Calculated properties

## monoclinic C6H4BrCu2N5 (Cc, No. 9)
r²SCAN+rVV10 shifted to the HSE06 gap results
n_b(589 nm): 1.88
refractive index at 589 nm for light polarized nearly perpendicular to the ab plane: 2.17
refractive index at 589 nm for light polarized at 6° to a: 2.50

## orthorhombic NaCoBr3 (Ama2, No. 40)
r²SCAN+U+rVV10 shifted to the HSE06 gap results
refractive index along the a axis at 589 nm: 1.77
n_b(589 nm): 1.74
index of refraction along c at a wavelength of 589 nm: 1.79

## trigonal Ba2H3At (P-3m1, No. 164)
r²SCAN shifted to the HSE06 gap results
ordinary index n_o at 589 nm (E ⊥ c): 2.21
index of refraction along c at a wavelength of 589 nm: 2.18

## monoclinic Cu2NiGeS4 (C2, No. 5)
r²SCAN shifted to the HSE06 gap results
n_b(589 nm): 2.94
n (λ = 589 nm, E at 14° to c): 2.78
refractive index at 589 nm for light polarized at 41° to a: 2.86

## Ca2MgMoO6 (C2/m)
r²SCAN shifted to the HSE06 gap results
n_b(589 nm): 2.26
n (λ = 589 nm, E at 3° to c): 2.26
refractive index at 589 nm nearly parallel to a*: 2.29

## monoclinic C40H26K2O8 (C2/c, No. 15)
r²SCAN+rVV10 shifted to the HSE06 gap results
n_b(589 nm): 1.70
n (λ = 589 nm, E at 22° to c): 1.91
refractive index at 589 nm for light polarized at 14° to a: 2.60

## Cs2AgZn(SCN)5 (Pmn21)
r²SCAN shifted to the HSE06 gap results
refractive index along the a axis at 589 nm: 1.78
n_b(589 nm): 2.01
index of refraction along c at a wavelength of 589 nm: 1.87

## orthorhombic Cs4LiPu3O12 (Fmm2, No. 42)
r²SCAN shifted to the HSE06 gap results
refractive index along the a axis at 589 nm: 2.34
n_b(589 nm): 2.37
index of refraction along c at a wavelength of 589 nm: 2.30